Simulation summary

* SrPtP(10-12) (P63/mmc): r2SCAN surface energy 0.83 J/m2
* ThRuSi(001) (P4/nmm): PBE surface energy 0.67 J/m2
* ThAu2(0001) (P6/mmm): PBE surface energy 1.04 J/m2
* Pt5Sn(21-30) (P-62m): r2SCAN surface energy 1.36 J/m2